Calculated properties

Experimentally, Si (P63/mmc) has a = 3.8, c = 6.28 Å (Si(IV), hexagonal hP4, 293 K, metastable phase). When hexagonal diamond Si is calculated with r2SCAN meta-GGA, the lattice parameter a is 3.829 Å and the unit cell dimension c is 6.336 Å.
When a slab cut parallel to the (0001) plane of RhPd (about 9 Å thick ({0001} on the underlying hexagonal axes), with Li for the outermost Pd) is calculated with r2SCAN meta-GGA, the N(E) within ~0.2 eV of EF is 0.977 states/eV per atom.
We ran r2SCAN+rVV10 on Pd substituting for Ru in RuTlF6 (space group R-3) (1 in 4) and found that its net spin magnetic moment per cell is 8 Bohr magnetons and its highest spin moment of any atom is 1.771 Bohr magnetons.
When Sc3P2Bi (space group P63/mmc, #194) is calculated with DFT-LDA, the N(E) within ~0.4 eV of EF is 0.395 states/eV per atom.
When a Hg-for-Al substitution (HgAl) (site 5 of 5) in Ni2Al9 (space group P21/c, #14) (1 in 36) is calculated with r2SCAN+SOC, the N(E) within ~0.4 eV of EF is 0.305 states/eV per atom.
We ran optB88-vdW+U on a Se-for-O substitution (SeO) in SrB2MnO6 (space group R-3, #148) (1 in 24) and found that its net spin magnetic moment per cell is 12 Bohr magnetons and its highest spin moment of any atom is 3.243 Bohr magnetons.
When an atomically thin sheet of V2CdCl6 (space group C2/m, #12) (2 layers) is calculated with r2SCAN+rVV10 (remark: not the ground state; doubtful), the harmonic average of the effective mass of holes over crystal directions is 4.412 m₀.
When TaVN (space group P3m1, #156) is calculated with PET-OMat-S (machine-learned potential), the E_form is -0.87 eV/atom.
We ran r2SCAN+D4 on a LaGa3(0 0 1) slab (space group C2/m, #12) (6.9 Å film) and found that its N(E) within ~0.2 eV of EF is 0.622 states/eV per atom.
When a Ga5P2Sb3(1 0 0) slab (space group Imm2, #44) (4.1 Å film) is calculated with r2SCAN-L, the ionization potential is 5.21 eV.
We ran r2SCAN meta-GGA on Pt substituting for Ni (site 1 of 3) in Fe3Co4Ni5 (space group P2/m) (1 in 10) and found that its substitutional energy is -0.27 eV.
We ran DFT (PBEsol) on a TaWN2(0 1 0) slab (space group Cmc21, #36) (8.7 Å film) and found that its workfunction is 4.49 eV.
When Mg2In4AlZnSn4 (space group I222, #23) is calculated with r2SCAN meta-GGA, the density is 5.994 g/cm³, the average distance from each atom to its closest neighbor is 2.923 Å, the lattice parameter a is 6.485 Å, the cell parameter along the b axis is 6.493 Å, the unit cell dimension c is 14.15 Å and the avg. distance from Zn to its 12 NNs is 3.116 Å.
When a Zn-for-In substitution (ZnIn) in Sc3In2Al2N7 (space group R-3m, #166) (16.7% Zn) is calculated with HSE06 hybrid DFT, the calculated largest energy gap near the Fermi level is 1.426 eV and the calculated occupied-unoccupied gap is 0.000 eV.
We ran DFT-LDA on ScAgCuAl (space group F-43m) and found that its N(E) within ~0.4 eV of EF is 0.411 states/eV per atom.
When a Ge-for-Al substitution (GeAl) in ScTiCu4GaAl (space group P4/mmm, #123) (1 in 4) is calculated with r2SCAN+SOC, the N(E) within ~0.4 eV of EF is 0.296 states/eV per atom.
We ran BEEF-vdW on Zn2VFe3O8 (space group R-3m) (remark: doubtful) and found that its N(E) within ~0.4 eV of EF is 0.477 states/eV per atom, its spin polarisation in the vicinity of the Fermi level is -78.42 % and its highest spin moment of any atom is 3.856 Bohr magnetons.
We ran r2SCAN meta-GGA on Fe substituting for Ta (14-fold site) in Ta2Se (space group P4/nmm) (1 in 16) (remark: doubtful: it includes the strain energy of another functional's geometry) and found that its substitutional energy is 1.13 eV.
When a neutral Pb antisite on the S site (PbS) in Pb5S2Se3 (space group C2/m, #12) (30-atom cell, from the pure elements) is calculated with PET-OMAD-S (machine-learned potential), the E_f is 2.51 eV.
When Sr substituting for Ba (12-fold site) in Ba4Sc3O10 (space group I4/mmm) (1 in 8) is calculated with r2SCAN meta-GGA, the N(E) within ~0.4 eV of EF is 0.961 states/eV per atom.
When ScVP2O8 (space group C2/m, #12) is calculated with HSE06 hybrid DFT, the net magnetization is 0.17 Bohr magnetons per atom.
We ran DFT (PBEsol) on a neutral As-on-Sn antisite (site 3 of 3) in Ba2Au3Sn4As (space group P-4m2) (30-atom cell) and found that its N(E) within ~0.4 eV of EF is 0.382 states/eV per atom.
We ran vdW-DF-cx on Ru substituting for Ga in alpha-AgGaO2 (space group R-3m) (1 in 7) and found that its net spin magnetic moment per cell is 1.074 Bohr magnetons and its highest spin moment of any atom is 0.850 Bohr magnetons.
We ran r2SCAN+SOC on a neutral Sb-on-Ga antisite in Ni5Ga2Sb (space group I4/mmm) (32-atom cell, from the pure elements) (remark: doubtful: it includes the strain energy of another functional's geometry) and found that its E_f is 1.81 eV.
When V substituting for Si (site 5 of 5) in 15R-SiC (space group R3m) (1 in 35) is calculated with MACE-MPA-0 (machine-learned potential) (remark: doubtful: the cell isn't fully relaxed), the substitutional energy is 2.22 eV.
When a neutral Ti antisite on the La site (TiLa) (site 2 of 3) in La3Ti4O12 (space group Amm2, #38) (38-atom cell, from the pure elements) is calculated with SOGGA (remark: doubtful: it includes the strain energy of another functional's geometry), the E_f is 4.05 eV.
When a slab cut parallel to the (001) plane of Au5Zn2Ga2 (about 10 Å thick (on the ordered crystal's own axes)) is calculated with DFT (PBEsol), the lattice parameter a is 4.049 Å, the cell parameter along the b axis is 14.39 Å, the average distance from each atom to its closest neighbor is 2.567 Å and the thickness between the outermost atoms is 8.418 Å.
We ran HSE06 hybrid DFT on a BaSe2S(1 0 0) slab (space group P-421m, #113) (10.6 Å film) and found that its calculated band-gap energy is 2.01 eV.
When In2Ga2STe3 (space group R3m, #160) is calculated with SevenNet-l3i5 (machine-learned potential), the bulk modulus is 42 GPa.
When a Zr2ZnN(1 0 0) slab (space group Cmcm, #63) (4.9 Å film) is calculated with HSE06 hybrid DFT, the calculated band-gap energy is 0.00 eV.
When Rb2NaLiCu2As2 (space group Pm) is calculated with DFT (PBEsol), the E_form is -0.32 eV/atom.
When a N-for-O substitution (NO) in SrHOBr (space group C2/m, #12) (1 in 8) is calculated with r2SCAN meta-GGA, the substitutional energy is 5.16 eV.